Simulation summary

[MS2] spinel V3O4, biaxially strained by +1.2% in the (001) plane (remark: doubtful: the cell isn't fully relaxed): net magnetic moment = 1.00 μB/atom
[GGA-PBE] ordered ZnSe0.5Te0.5 (space group P3m1, trigonal), under +4.5% shear between [11-20] and [1-100]: energy relative to the unstrained cell = 3.874 meV/atom, shear stress = 1.043 GPa
[PET-MAD-S 1.6 (machine-learned potential)] Li2HfWSe6 (space group R3) (remark: without LO-TO splitting): highest zone-center phonon frequency = 310 cm-1
[r²SCAN] ordered Mg0.5Zn0.5O (space group P-3m1, trigonal), -2.4% uniaxial strain parallel to [11-20] (remark: without LO-TO splitting): highest zone-center phonon frequency = 678 cm-1
[GGA-PBEsol] Co3Cu5 (space group P-6m2, hexagonal), at 12 GPa: density of states within about 0.2 eV of the Fermi level = 1.220 states/eV per atom, spin polarisation near the Fermi level = -75.70 %, largest spin moment on one atom = 1.568 μB
[GGA-PBE] ScInO3 (space group R32, rhombohedral): mean electron effective mass = 0.35 m_e
[GGA-PBEsol] Cd3HgS2Se2 (space group Pmm2, orthorhombic) (remark: doubtful: the gap is so narrow that the bands may be inverted): mean electron effective mass = 0.04 m_e
[GGA-PBEsol] WTa (space group Cmmm, orthorhombic), +1.5% uniaxial strain parallel to [100]: longest distance from W to its first shell of neighbours = 2.795 Å, mean transverse strain = -0.506 %
[GGA-PBE] HfAu2S3 (space group Cc, monoclinic) (remark: doubtful): mean electron effective mass = 1.41 m_e
[GGA-PBE] SnInCu2Au2 (space group I4mm, tetragonal): calculated band gap = 0.00 eV
[revPBE] SnHfSr3O7 (space group I4mm, tetragonal), +2.25% biaxial (001) strain at constant perpendicular cell length: calculated band gap = 2.71 eV
[GGA-PBE] MoMnCN (space group P-6m2, hexagonal), under +1.12% shear between [0001] and [1-100]: net magnetic moment = 0.58 μB/atom
[MACE-MPA-0 (machine-learned potential)] Ti3Mo3Co7 (space group R3m): elastic constant C44 = 54.53 GPa
[GGA-PBEsol] pre-perovskite PTO (space group I4/m, tetragonal): formation energy = -2.39 eV/atom; vs lab value: PbTiO3 (tetragonal, P4mm): formation enthalpy -1145.2 kJ/mol (298 K)
[GGA-PBE] ordered Ge0.2Si0.8C (space group Cm, monoclinic), at 12 GPa (remark: doubtful): mean electron effective mass = 0.30 m_e
[SevenNet-l3i5 (machine-learned potential)] Al6Ni (space group R-3m, rhombohedral): volume = 15.2 Å³/atom
[r²SCAN] GaInSTe (space group Fmmm, orthorhombic), at 2 GPa (remark: doubtful: the k-mesh, or the interpolation on it, may be too coarse): volume = 26.0 Å³/atom
[GGA-PBEsol] MoCr4NbC6 (space group P-6m2, hexagonal), cell parameters taken from NbW4MoC6: mean distance to the nearest neighbour = 2.165 Å, mean distance from the Cr site to its 6 nearest neighbours = 2.153 Å
[r2SCAN+D3(BJ)] ordered W0.25Mo0.75S2 (space group Pmm2, orthorhombic), biaxially strained by +0.75% in the (010) plane: hole mass (harmonic mean over directions) = 0.678 m_e, energy relative to the unstrained cell = 1.694 meV/atom, mean in-plane stress, positive in tension = 2.181 GPa
[GGA-PBEsol] In3Al3P4As2 (space group Cm): hole mass (harmonic mean over directions) = 0.252 m_e
[GGA-PBE] ScGaO3 (space group R32), at 8 GPa: volume = 10.6 Å³/atom
[GGA-PBE] Al3Ga2InN6 (space group Cm, monoclinic), at 16 GPa: lattice constant a = 11.55 Å, lattice constant b = 3.140 Å, lattice constant c = 7.498 Å, density = 5.304 g/cm³, mean distance to the nearest neighbour = 1.885 Å, shortest distance from N to its first shell of neighbours = 1.835 Å
[r²SCAN] Zr3SnGe4 (space group P-43m, cubic) (remark: doubtful): density of states within about 0.2 eV of the Fermi level = 0.155 states/eV per atom
[EAM (force field)] Co3PtNi3 (space group R3m), +2% uniaxial strain along [0001]: volume = 11.7 Å³/atom